Within r2SCAN+rVV10, Sn<sub>2</sub>CaRb<sub>3</sub>Cl<sub>9</sub> (P-3m1) is found to have a number of electrons in occupied 4p states per Rb atom of 6.0, an occupied Rb 4p band center relative to the valence band maximum of -11.35 eV, a number of electrons in occupied 5s states per Sn atom of 1.9, an occupied Sn 5s band center relative to the valence band maximum of -5.11 eV, a number of electrons in occupied 5p states per Sn atom of 1.4 and a number of electrons in occupied 3p states per Cl atom of 5.6.

Sn<sub>2</sub>Pt<sub>9</sub>Ge (P4/mmm) was studied in r2SCAN, where its number of electrons in occupied 4s states per Ge atom equals 1.6, its mean energy of the filled germanium 4s states measured from the Fermi level equals -9.28 eV, its number of electrons in occupied 4p states per Ge atom equals 2.5 and its mean energy of the filled germanium 4p states measured from the Fermi level equals -5.69 eV.

Mo<sub>14</sub>TiHf (Cmmm) was studied in r2SCAN, where its number of electrons in occupied 5d states per Hf atom equals 3.1, its mean energy of the filled hafnium 5d states measured from the Fermi level equals -2.20 eV, its number of electrons in occupied 3d states per Ti atom equals 2.8, its mean energy of the filled titanium 3d states measured from the Fermi level equals -1.65 eV, its number of electrons in occupied 4d states per Mo atom equals 5.2 and its mean energy of the filled molybdenum 4d states measured from the Fermi level equals -2.63 eV.

Within r2SCAN+rVV10, Bi<sub>2</sub>Ga<sub>3</sub>Ba<sub>2</sub> (C2/m) is found to have a number of electrons in occupied 5p states per Ba atom of 6.0, a mean energy of the filled barium 5p states measured from the Fermi level of -14.21 eV, a number of electrons in occupied 4s states per Ga atom of 1.3, a mean energy of the filled gallium 4s states measured from the Fermi level of -6.49 eV, a number of electrons in occupied 4p states per Ga atom of 2.3 and a number of electrons in occupied 6s states per Bi atom of 1.7.

BaSr2Zn2 (P4/mbm) was studied in r2SCAN, where its number of electrons in occupied 5p states per Ba atom equals 6.0, its mean energy of the filled barium 5p states measured from the Fermi level equals -14.23 eV, its number of electrons in occupied 3d states per Zn atom equals 10 and its mean energy of the filled zinc 3d states measured from the Fermi level equals -7.22 eV.

Within r2SCAN, In<sub>6</sub>RhBa (P4/mmm) is found to have a number of electrons in occupied 5p states per In atom of 2.1 and a mean energy of the filled indium 5p states measured from the Fermi level of -2.95 eV.

Within r2SCAN, Ca2Co2RhIr2B4 (Fmmm) is found to have a number of electrons in occupied 2p states per B atom of 2.6 and a mean energy of the filled boron 2p states measured from the Fermi level of -3.88 eV.

C<sub>2</sub>H<sub>12</sub>BI<sub>3</sub>N<sub>2</sub> (P2<sub>1</sub>/m) was studied in r2SCAN+rVV10, where its number of electrons in occupied 2p states per N atom equals 3.7, its occupied N 2p band center relative to the valence band maximum equals -7.11 eV, its number of electrons in occupied 5p states per I atom equals 5.2 and its occupied I 5p band center relative to the valence band maximum equals -1.36 eV.